PET-OMat-S (machine-learned potential) gives the tetragonal RhMnTiHf (110) surface (space group P4mm) (10.9 Å slab) a surface formation energy of 2.11 J/m^2.
SevenNet-0 (machine-learned potential) predicts that the hexagonal Al₂Pd₄YCa (112̄0) surface (space group P6̄m2) (8.6 Å slab) has a surface formation energy of 1.05 J/m^2.
HISS predicts that the tetragonal WNbO₄ (110) surface (space group I4₁md) (7.3 Å slab) (remark: doubtful: it includes the strain energy of another functional's geometry) has a surface formation energy of 1.32 J/m^2.
GGA-PBEsol gives the tetragonal AlSc₂Y (110) surface (space group P4mm) (4.7 Å slab) a surface formation energy of 1.19 J/m^2.
r²SCAN+rVV10 gives the orthorhombic ordered AgTe₀.₅S₀.₅ (100) surface (space group Cmc2₁) (11.1 Å slab) (remark: doubtful: it includes the strain energy of another functional's geometry) a surface formation energy of 0.44 J/m^2.
MACE-MPA-0+D3(BJ) (machine-learned potential) gives the hexagonal LaBr₃ (0001) surface (space group P6₃/m) (20.0 Å slab) a surface formation energy of 0.46 J/m^2.
MACE-MPA-0 (machine-learned potential) predicts that the tetragonal Zn₅Pd₄Zr (110) surface (space group P4/mmm) (8.7 Å slab) has a surface formation energy of 1.22 J/m^2.
r²SCAN+SOC gives the tetragonal Ba₂Ca₂SbBiS (100) surface (space group I4mm) (10.4 Å slab) a surface formation energy of 0.56 J/m^2.
MACE-MPA-0 (machine-learned potential) predicts that the tetragonal CuNiPd (110) surface (space group I4mm) (9.4 Å slab) has a surface formation energy of 1.60 J/m^2.
PET-OMat-S (machine-learned potential) predicts that the K2NiF4-type CoK₂F₄ (001) surface (space group I4/mmm) (19.6 Å slab) has a surface formation energy of 0.19 J/m^2.
PET-OMat-S (machine-learned potential) gives the orthorhombic In₄RuLa (001) surface (space group Pmma) (22.2 Å slab) a surface formation energy of 0.74 J/m^2.
HSE predicts that the orthorhombic PtIrZr₂Si₂ (010) surface (space group Pmn2₁) (13.1 Å slab) (remark: doubtful: it includes the strain energy of another functional's geometry) has a surface formation energy of 2.55 J/m^2.